[HSE06 hybrid DFT] α-Al2O3 (R-3c), interstitial F, charge -1: radial distance R of the 2 nearest Al atoms from F = 1.80 angstrom, F–Al stretching force constant for the 2 nearest Al neighbors = 6.8 eV/Å², radial distance R of the 6 nearest O atoms from F = 2.18 angstrom, F–O stretching force constant for the 6 nearest O neighbors = 9.7 eV/Å²